Calculated properties

a-InGaZnO (In:Ga:Zn = 2:3:1), O atom (neighbours Ga at 1.85 Å (which has 4 O), In at 2.10 Å (6 O), In at 2.12 Å (5 O)), undefected host, quenched structure no. 4, broadening width 1 eV, energies corrected to reproduce the experimental peak in ZnO / r2SCAN with half a core hole (remark: not checked against measurements; a learned potential made the glass) / maximum cross-section σ_max of the 1st of 3 O K-edge absorption peaks: 0.71 Mb / X-ray absorption cross-section σ at the 2nd of 3 O K-edge peaks: 1.01 Mb / absolute height of the 3rd of 3 oxygen K-edge absorption peaks: 0.41 Mb
amorphous GaZnO_x (Ga/Zn = 1/5), O atom (neighbours Zn at 1.91 Å (which has 4 O), Zn at 1.95 Å (4 O), Zn at 1.99 Å (4 O), Zn at 2.05 Å (4 O)), undefected host, quenched structure no. 7, broadening width 1 eV, energies corrected to reproduce the experimental peak in ZnO / r2SCAN with a full core hole (remark: not checked against measurements; a learned potential made the glass) / maximum cross-section σ_max of the 1st of 3 O K-edge absorption peaks: 1.17 Mb / X-ray absorption cross-section σ at the 2nd of 3 O K-edge peaks: 0.95 Mb / absolute height of the 3rd of 3 oxygen K-edge absorption peaks: 0.43 Mb
a-InGaZnO (In:Ga:Zn = 1:4:1), O atom (neighbours Ga at 1.80 Å (which has 4 O), Ga at 1.92 Å (6 O), Ga at 1.93 Å (5 O)), undefected host, quenched structure no. 2, broadening width 1 eV, energies corrected to reproduce the experimental peak in ZnO / r2SCAN with a full core hole (remark: not checked against measurements; a learned potential made the glass) / maximum cross-section σ_max of the 1st of 3 O K-edge absorption peaks: 0.80 Mb / X-ray absorption cross-section σ at the 2nd of 3 O K-edge peaks: 0.94 Mb / absolute height of the 3rd of 3 oxygen K-edge absorption peaks: 0.91 Mb
amorphous InZnO_x (In/Zn = 1/3), O atom (neighbours Zn at 1.98 Å (which has 4 O), Zn at 1.98 Å (4 O), In at 2.07 Å (5 O), Zn at 2.14 Å (5 O)), undefected host, quenched structure no. 4, broadening width 1 eV, energies corrected to reproduce the experimental peak in ZnO / r2SCAN with half a core hole (remark: not checked against measurements; a learned potential made the glass) / maximum cross-section σ_max of the 1st of 3 O K-edge absorption peaks: 0.99 Mb / X-ray absorption cross-section σ at the 2nd of 3 O K-edge peaks: 1.07 Mb / absolute height of the 3rd of 3 oxygen K-edge absorption peaks: 0.83 Mb